DFT results

DFT (PBEsol) gives a 3-atom W cluster on bare Si0.5Ge0.5(100) (p(2×2), tilted dimers) (putative ground state, reactive adsorption included) (remark: the same calculation in r2SCAN+rVV10 missed its lab check; may include a change of the surface itself; an atom lies within the surface; it reacts with the surface, and a lower structure may well be missing) a per-atom dissociation energy of the supported cluster into isolated adatoms of 1.32 eV, a formation energy per metal atom (reference: bulk metal) of 1.41 eV and an E_bind per atom, free-atom reference (positive = stable) of 7.74 eV.
rev-vdW-DF2 predicts that Pd_6 on single-layer MoTe2 (lowest-energy structure found, unreacted with the surface) (remark: the same calculation in r2SCAN+rVV10 missed its lab check) has a per-atom dissociation energy of the supported cluster into isolated adatoms of 0.25 eV, an energy to remove one atom from the cluster as an isolated adatom of 0.41 eV, a formation energy per metal atom (reference: bulk metal) of 1.25 eV and an E_bind per atom, free-atom reference (positive = stable) of 2.77 eV.
DFT (PBEsol) predicts that a 4-atom Ni cluster on Si(111), with one CH3 on each top Si atom (lowest form found, unreacted with the surface) (remark: the same calculation in r2SCAN+rVV10 missed its lab check; an atom lies within the surface; the lowest form lies wholly beneath the top layer; the flat form isn't level) has a per-atom dissociation energy of the supported cluster into isolated adatoms of 0.27 eV, a formation energy per metal atom (reference: bulk metal) of 0.23 eV and an E_2 + E_2 − EN (adsorbed clusters, N the total number of atoms) of 0.88 eV.
DFT (PBEsol) predicts that a 5-atom Zn cluster on bare InP(110) (lowest form found, unreacted with the surface) (remark: the same calculation in r2SCAN+rVV10 missed its lab check; the intact adatom is only metastable; the flat form isn't level) has a per-atom dissociation energy of the supported cluster into isolated adatoms of 0.06 eV and an energy to remove one atom from the cluster as an isolated adatom of 0.23 eV.